First-principles data

Ti4IrZn (P4/mmm)
functional: r2SCAN
interband ε2 (0.5 eV): 23
interband ε2 (0.75 eV): 32
interband ε2 (1 eV): 31
interband ε2 (1.25 eV): 32
interband ε2 (1.5 eV): 31
interband ε2 (2 eV): 32

Ti4Ni2Al5 (P2/m)
functional: r2SCAN
interband ε2 (0.5 eV): 71
interband ε2 (0.75 eV): 52
interband ε2 (1 eV): 36
interband ε2 (1.25 eV): 36
interband ε2 (1.5 eV): 32
interband ε2 (2 eV): 24

InHF (C2/m)
functional: r2SCAN+rVV10
interband ε2 (3 eV): 5.3
interband ε2 (5 eV): 3.0

CaIrGa2Al2 (Pmma)
functional: r2SCAN
interband ε2 (3 eV): 18
interband ε2 (5 eV): 7.6